Computed values

At the PBEsol level, a cobalt substitutional on copper (Co(Cu)) in CZTS (Cu2ZnSnS4) (I-42m, tetragonal) (1 in 8) shows a substitution energy of 0.84 eV.

According to r2SCAN, a lithium substitutional on sodium (Li(Na)) in Ta2NaKO6 (Fm-3m, cubic) (1 in 4) has a substitution energy of 0.13 eV.

According to GAM, a bromine substitutional on tellurium (Br(Te)) (7-fold site) in Au2CuTe4 (C2/m, monoclinic) (1 in 16) (remark: doubtful: it includes the strain energy of another functional's geometry) has a substitution energy of -0.75 eV.

At the r2SCAN level, a gold substitutional on palladium (Au(Pd)) (12-fold site) in Cu4Pd8La (C2/m, monoclinic) (1 in 16) shows a substitution energy of -0.19 eV.

At the rev-vdW-DF2 level, Sb substituting for Sn (6-fold site) in Sn3As2Se6 (P-3) (1 in 9) shows a substitution energy of 1.04 eV.

According to PBEsol, Se substituting for As (8-fold site) in Nb4Rh5As5 (I-4) (1 in 15) has a substitution energy of 0.35 eV.

At the PET-OMat-S (machine-learned potential) level, a niobium substitutional on molybdenum (Nb(Mo)) in MoTiN2 (P63/mmc, hexagonal) (1 in 8) shows a substitution energy of -1.25 eV.

At the PBEsol+D3 level, a tin substitutional on germanium (Sn(Ge)) in wurtzite-stannite copper zinc germanium sulfide (1 in 4) (remark: doubtful: it includes the strain energy of another functional's geometry) shows a substitution energy of 0.12 eV.

At the HSE06 level, a sulfur substitutional on oxygen (S(O)) in zircon scandium vanadate (1 in 24) shows a substitution energy of 4.07 eV.

According to SCAN+rVV10, a zinc substitutional on mercury (Zn(Hg)) in HHgOF (P212121, orthorhombic) (1 in 8) (remark: doubtful: it includes the strain energy of another functional's geometry) has a substitution energy of -2.72 eV.

At the r2SCAN+D3(BJ)+SOC level, a chlorine substitutional on tellurium (Cl(Te)) (site 3 of 3) in Mo4S2Se3Te3 (P1, triclinic) (1 in 6) (remark: doubtful: it includes the strain energy of another functional's geometry) shows a substitution energy of 0.03 eV.

According to HSE06, a rhenium substitutional on platinum (Re(Pt)) in platinum ditelluride (PtTe2) (P-3m1, trigonal) (1 in 9) (remark: doubtful: it includes the strain energy of another functional's geometry) has a substitution energy of 2.28 eV.

According to MS1, a vanadium substitutional on niobium (8-fold site) in InRu4Nb3 (R-3m, rhombohedral) (1 in 12) (remark: doubtful: it includes the strain energy of another functional's geometry) has a substitution energy of -0.45 eV.

At the r2SCAN level, a germanium substitutional on antimony (Ge(Sb)) in Ti4C2SbP (P-6m2, hexagonal) (1 in 4) shows a substitution energy of -0.56 eV.

At the r2SCAN+SOC level, a zinc substitutional on silicon (Zn(Si)) in nickel monosilicide (NiSi) (Pmmn, orthorhombic) (1 in 16) (remark: doubtful: it includes the strain energy of another functional's geometry) shows a substitution energy of 0.19 eV.

At the r2SCAN+D4 level, Bi substituting for Se (site 2 of 3) in Cd6S2Se3Te (Cm) (1 in 9) (remark: doubtful: it includes the strain energy of another functional's geometry) shows a substitution energy of 2.61 eV.